Simulation summary

1. orthorhombic Ni₇Co₂Mn₃ [Pmmm, orthorhombic]: r2SCAN electronic density of states near the Fermi level (within about 0.4 eV) 0.709 states/eV per atom, spin polarization ratio near the Fermi energy -36.94 %, largest on-site spin moment 3.483 μB
2. tetragonal Zn₈La₂SrBa₅ [I4/mmm, tetragonal]: r2SCAN+SOC computed band-gap energy 0.00 eV
3. CoNi2Cu5 [C2/m]: PBEsol+DMFT computed band-gap energy 0.00 eV
4. cubic Al₂Hf₆C [Fm-3m, cubic]: SevenNet-0 (machine-learned potential) lowest Γ-point phonon frequency excluding acoustic modes (imaginary reported as negative) 30.93 cm-1
5. MgInN [P4/nmm]: rev-vdW-DF2 electronic density of states near the Fermi level (within about 0.2 eV) 0.589 states/eV per atom
6. tetragonal OF₂ (oxygen difluoride) [P4₂/mnm, tetragonal]: RPA@r2SCAN ΔEf 0.78 eV/atom
7. trigonal Ag₂Mg₂Sr₃Sb₄ [P-3m1, trigonal]: HSE06 computed band-gap energy 0.69 eV
8. TlNiAlF6 [P312], +2.4% biaxial strain in the (0001) plane: HSE06 (remark: doubtful: two programs disagree under PBEsol) computed band-gap energy 5.72 eV
9. GaAl3P2Sb2 [Cm], +3% biaxial strain in the (001) plane, other dimensions held: r2SCAN ΔE vs. the undeformed cell 21.39 meV atom⁻¹, average in-plane normal stress (+ tensile, − compressive) 4.348 GPa
10. CH7N7O4 [Pc], +1.2% biaxial strain in the (001) plane: HSE06+D3(BJ) computed band-gap energy 3.84 eV
11. tetragonal Pb₄MnNi₃La₂ [P-4m2, tetragonal]: MS-B86bl (remark: not the ground state) net spin moment 0.42 μB/atom
12. orthorhombic MnGeO₂ [Cmc2₁, orthorhombic]: r2SCAN+rVV10 largest Ge–ligand distance in the first coordination shell 1.902 Å
13. TiZnAl [P63/mmc]: PBEsol+SOC (remark: doubtful) electronic density of states near the Fermi level (within about 0.2 eV) 0.518 states/eV per atom
14. Y2Cu2S5 [P42/m]: HSE06 electronic density of states near the Fermi level (within about 0.4 eV) 0.244 states/eV per atom
15. monoclinic ScSb₃Se₄Te₂ [Cm, monoclinic], ε_[010] = -1%, uniaxial: revPBE0 computed minimum direct energy gap 1.815 eV
16. hexagonal tantalum heminitride [P-31m, trigonal], +0.75% (0001) biaxial strain: PET-OMat-S (machine-learned potential) ΔE vs. the undeformed cell 1.884 meV atom⁻¹, average in-plane normal stress (+ tensile, − compressive) 2.936 GPa